Mo(PhEt)2/purge/HCOOH/purge sequence for thermal Mo ALD on Mo(111), doses: 10 Pa for 2 s then 100 Pa for 10 s, with 5 s purges, PhEt: ethylbenzene; a mean-field microkinetic model on rev-vdW-DF2 (worse than guessing on published processes) (remark: this model missed its lab check; the precursor already loosens a ligand as it lands; the model has no sink for the precursor's carbon, so any that stays limits growth; saturation is unsure, as dense layers rebuild the surface; unlimited, CVD-like growth from an endless supply of gas, with solid MoO2 favoured); net Mo gain per ALD cycle at a substrate temperature of 200 °C: 33 atoms/nm²